Calculated properties

amorphous SiO2 with a surface OH density of 4.1 nm⁻², etch step (*O)2Si(OH)2 + H3PO4(g) → (*O)Si(OH)2(OPO(OH)2) + *OH (H3PO4 breaking the Si-O back bond; once the site has reacted with 1 H2O), four-coordinate Si site, Si-O = 1.61/1.63/1.63/1.63 Å in the initial state, 1.63 Å bond dissociates, 1.45 nm² periodic cell by rev-vdW-DF2//r2SCAN+rVV10 (remark: r2SCAN+rVV10 missed its lab check on barriers; a higher saddle may lie on the way; one patch of a glass that a learned potential made; one site of one small amorphous model; the surface is metastable, as it has a lower form) → activation energy from the adsorbed state 1.15 eV, E_TS (relative to separated reactants) -0.25 eV, backward barrier 0.67 eV
(111)-oriented silicon in which every top surface atom carries one H atom, etch step (*Si)3Si• + CHF3(g) → (*Si)3SiF + CHF2(g) (the dangling bond taking F from CHF3), computational cell spanning 1.15 nm² in the surface plane by rev-vdW-DF2//r2SCAN+rVV10 (remark: r2SCAN+rVV10 missed its lab check on barriers; semilocal DFT tends to lower or remove radicals' barriers) → activation energy from the adsorbed state 0.94 eV, E_TS (relative to separated reactants) 0.81 eV, reverse activation barrier with respect to the adsorbed final state 1.23 eV, effective activation energy E_a,eff (largest rise from any state to any subsequent state, desorption included) 0.94 eV